{"formula": "hexagonal SrAgAs (strontium silver arsenide)", "sg": "P6_3/mmc", "xc": "HSE06 with spin-orbit coupling", "computed bandgap [eV]": 0.42}
{"formula": "monoclinic CuOsO4 (copper osmium oxide)", "sg": "P2/c", "xc": "r2SCAN", "E_f [eV per atom]": -0.96}